First-principles data

optB88-vdW//rev-vdW-DF2 run on the reaction SiH2Cl2* → SiHCl2* + H* on Co/Si-terminated CoSi(100) precovered with 20.5 Co per nm², 1.17 nm² cell (remark: the same calculation in rev-vdW-DF2 missed its lab check on clean surfaces' barriers; the saddle is mainly another motion than the bond's breaking; it binds differently on the clean surface; further bonds break past the saddle) finished: ΔEa,app (covered − clean), with gas-phase reference states = 0.63 eV
RPBE//rev-vdW-DF2 run on C2H2* dissociation to 2 CH* on Rh(111) pre-covered with 23.8 B atoms/nm², slab cell with a surface area of 1.01 nm² (remark: the layer has a lower arrangement that the search missed; the surface itself rearranges; counts from the reactant's rearranged layer; the top may be too high, as its layer is in a higher form than the reactant's; the clean surface's value is doubtful) finished: ΔEa,app (covered − clean), with gas-phase reference states = -0.16 eV
RPBE//rev-vdW-DF2 run on the reaction SiH4* → SiH3* + H* on Mo(110) precovered with 2.9 (CH3)3CN per nm², 1.75 nm² cell (remark: the clean surface's cell may differ in width; the clean surface's value is doubtful) finished: ΔEa,app (covered − clean), with gas-phase reference states = 0.89 eV
RPBE//rev-vdW-DF2 run on reaction Ru(cymene)(chd)* → Ru(cyclo[C(C(CH3)2)CHCHC(CH3)CHCH])(chd)* + H* on Ru(0001) precovered with 5.0 H per nm², 1.59 nm² cell, chd: 1,3-cyclohexadiene, cymene: p-cymene (remark: the search may have missed a lower arrangement of the layer) finished: ΔEa,app (covered − clean), with gas-phase reference states = 0.19 eV
RPBE//rev-vdW-DF2 run on reaction Ni(iPr-amd)2* → Ni(CH3CH(CH2)NC(CH3)NCH(CH3)CH3)(iPr-amd)* + H* on Al/Ni-terminated NiAl(110) precovered with 7.3 CH3 per nm², 1.64 nm² cell, iPr-amd: N,N'-diisopropylacetamidinate (remark: the clean surface was searched harder than the layer; it binds differently on the clean surface) finished: ΔEa,app (covered − clean), with gas-phase reference states = 1.17 eV
rev-vdW-DF2 run on reaction OH* → H* + O* on Al-terminated RuAl(100) precovered with 20.5 O per nm², slab cell with a surface area of 1.07 nm² (remark: this method missed its lab check on clean surfaces' barriers; the layer has a lower arrangement that the search missed; the barrier may be too high, as the path starts above the reactants' lowest state; the saddle has no imaginary mode on a rigid slab; the surface itself rearranges; may include a further rebuilding of the surface) finished: ΔEa,app (covered − clean), with gas-phase reference states = 0.66 eV
r2SCAN+rVV10//rev-vdW-DF2 run on reaction Ir(MeCp)(chd)* → Ir(cyclo[C(CH2)CHCHCHCH])(chd)* + H* on Ir(111) precovered with 1.2 (MeCp) per nm², 1.61 nm² cell, chd: 1,3-cyclohexadiene (remark: the same calculation in rev-vdW-DF2 missed its lab check on clean surfaces' barriers; it binds differently on the clean surface) finished: ΔEa,app (covered − clean), with gas-phase reference states = 0.47 eV
rev-vdW-DF2 run on reaction Ni(CH2CHCH2)(Cp)* → Ni(Cp)* + CH2CHCH2* on Ni/Si-terminated NiSi(111) precovered with 2.6 Si per nm², slab cell with a surface area of 1.16 nm² (remark: this method missed its lab check on clean surfaces' barriers; the clean surface was searched harder than the layer) finished: ΔEa,app (covered − clean), with gas-phase reference states = 0.08 eV
rev-vdW-DF2 run on reaction Si2H6* + Br* → SiH3SiH2* + HBr* on Si-terminated C54-TiSi2(111) precovered with 8.8 Br per nm², slab cell with a surface area of 1.36 nm² (remark: this method missed its lab check on clean surfaces' barriers; the layer has a lower arrangement that the search missed; the barrier may be too high, as the path starts above the reactants' lowest state; the surface itself rearranges; the layer rearranges into a lower form than its reference; the search may have missed a lower arrangement of the layer; may include a further rebuilding of the surface; the layer is metastable; it binds differently on the clean surface) finished: ΔEa,app (covered − clean), with gas-phase reference states = 1.49 eV
RPBE//rev-vdW-DF2 run on reaction Mo(C6H6)* → Mo(cyclo[CCHCHCHCHCH])* + H* on Si-terminated tetragonal MoSi2(112) precovered with 9.7 Si per nm², slab cell with a surface area of 1.24 nm² (remark: the layer has a lower arrangement that the search missed; the barrier may be far too high, as the path may not begin at the reactant's lowest pose; the surface itself rearranges; counts from the reactant's rearranged layer; the top may be too high, as its layer is in a higher form than the reactant's; the barrier may be too low, as DFT didn't follow the whole path; it binds differently on the clean surface) finished: ΔEa,app (covered − clean), with gas-phase reference states = 0.07 eV
RPBE//rev-vdW-DF2 run on Al(C2H5)3* → Al(C2H5)2* + C2H5* on acac-precovered, Al-terminated θ-CuAl2(001) (1.1 acac/nm²), 1.83 nm² cell, acac: acetylacetonate (remark: the clean surface's cell may differ in width) finished: ΔEa,app (covered − clean), with gas-phase reference states = 0.00 eV
RPBE//rev-vdW-DF2 run on reaction AlH3(N(CH3)3)* → AlH3* + N(CH3)3* on Al/Sc-terminated Al3Sc(111) precovered with 10.3 Sc per nm², slab cell with a surface area of 1.16 nm² (remark: the clean surface's value is doubtful; further bonds break past the saddle) finished: ΔEa,app (covered − clean), with gas-phase reference states = -1.18 eV